DFT results

harmonic transition-state theory on rev-vdW-DF2 gives SiCl2I* → SiClI* + Cl* on the Si-terminated CoSi2(111) surface (remark: this method missed its lab check on barriers) a log10(k_f/s⁻¹) at 200 °C of 9.4, a log10(k_f/s⁻¹) at 300 °C of 9.9, a log10(k_f/s⁻¹) at 400 °C of 10.4 and a common logarithm of the rate constant of the back reaction in s⁻¹ per site, at 300 °C and unit coverages of 10.2. r2SCAN+rVV10 with HSE06 band edges predicts that interstitial N in γ-InSe [R3m] (in the growth that favours it most, with chemical potentials relative to the elements of -1.03 eV for N) (remark: a lower state may be missing; not checked against measurements) has an E_f(q = +1, E_F = E_VBM) of 3.75 eV, an E_f(q = 0, E_F = E_VBM) of 3.55 eV, an E_f(q = -1, E_F = E_VBM) of 3.85 eV, an E_f(q = -2, E_F = E_VBM) of 5.84 eV and a formation energy (E_F = E_g/2) of 3.27 eV. ωB97X-D3(BJ) gives the transition state of the gas-phase protolysis SiH3N(CH3)2 + N2H4 → SiH3NHNH2 + HN(CH3)2 (singlet path) a r(Si–N) for the bond being broken of 1.89 Å, a MBO(Si–N) for the breaking bond of 0.76, a r(H–N) for the bond being broken of 1.33 Å, a MBO(H–N) for the breaking bond of 0.44, an incipient Si–N bond distance of 2.04 Å and a Mayer bond order of the incipient Si···N bond of 0.62. ωB97M-V//ωB97X-D3(BJ) predicts that gas-phase SiHCl2 elimination from Si2HCl5⁻ yielding SiCl3⁻ (parent molecule: pentachlorodisilane) (remark: not checked against measurements) has a fragmentation energy at 0 K of 1.34 eV. r2SCAN-D4//ωB97X-D3(BJ) gives gaseous Si(iBu)F3 (name: trifluoro(isobutyl)silane) (remark: not checked against measurements) an ionisation energy (vertical) of 10.92 eV and an adiabatic ionization potential of 9.97 eV. PBE0-D3(BJ)//ωB97X-D3(BJ) predicts that the vapor-phase exchange reaction of In(CH3)3 with SiH3N(CH3)2 yielding In(N(CH3)2)(CH3)2 and SiH3CH3 (remark: not checked against measurements) has an enthalpy change from reactants to products at 298 K of 3.0 kJ/mol. r2SCAN+rVV10 gives the reaction H* + H* → H2(g) (recombinative desorption) at the two atoms of one dimer (Ge-H and Ge-H) on otherwise uncovered Ge0.875Sn0.125(001)-2×1, commensurate with the germanium lattice at −1.9% strain (2.56 nm² slab cell) (remark: one random arrangement of the alloy; other bonds change too; the surface rearranged as it relaxed) a d(H–H) at the TS (bond formed) of 1.10 Å, a TS bond length of the shorter of the two Ge–H bonds that are cleaved of 1.69 Å, a transition-state interatomic distance of the Ge–H bond broken in the reaction, larger of two values of 1.96 Å and a lower bound on the imaginary frequency of the transition state of 1174 cm⁻¹. r2SCAN predicts that Pd on Mo's site at the top of the slip by 1/2[1-11] on (110) in Mo [Im-3m] has a Bader charge of Pd at the site nearest the fault plane of -0.87 e, a d_NN(Pd), site closest to fault plane of 2.721 Å, a net atomic charge of Pd from Bader analysis, far from the fault of -0.88 e, a nearest-neighbor distance of Pd far from the fault of 2.778 Å and a V_rel (far from the fault) of -0.6 Å³. LDA predicts that polar orthorhombic (Pca21) ZrO2 with Sn on 3.12% of the cation sites (stress-free, one quasi-random Zr31SnO64 cell) (remark: not checked against measurements) has an a-axis lattice constant of 5.215 Å, a lattice constant b of 5.015 Å and a lattice constant c of 5.032 Å. RPBE//r2SCAN+rVV10 gives the reaction GaCl2* + F* + SiCl4(g) → GaCl3* + SiFCl3(g) at a top Ga atom (originally bonded to 3 F and 2 O) on surface-fluorinated β-Ga2O3(010), 11.6 F nm⁻² (lateral cell area of 1.37 nm²) (remark: not checked against measurements; a state may be metastable; the surface is metastable, as it has a lower form) a ligand-uptake reaction energy of -0.67 eV. ωB97M-V//PBE0-D3(BJ) predicts that gaseous RhHF2 has a ground-state 2S+1 of 3. transition-state theory with Eckart tunneling on PBE0-D3(BJ)//ωB97X-D3(BJ) gives the gas-phase abstraction Cu(iPr-amd) + CH3 → Cu(CH3CH(CH3)NC(CH2)NCH(CH3)CH3) + CH4 (iPr-amd: N,N'-diisopropylacetamidinate) (remark: not checked against measurements) a log₁₀ of the second-order rate constant (cm³ molecule⁻¹ s⁻¹) in the infinite-pressure limit at 100 °C of -16.6, a log₁₀ of the second-order rate constant (cm³ molecule⁻¹ s⁻¹) in the infinite-pressure limit at 200 °C of -16.1, a log₁₀ of the second-order rate constant (cm³ molecule⁻¹ s⁻¹) in the infinite-pressure limit at 300 °C of -15.7 and a log₁₀ of the second-order rate constant (cm³ molecule⁻¹ s⁻¹) in the infinite-pressure limit at 400 °C of -15.4.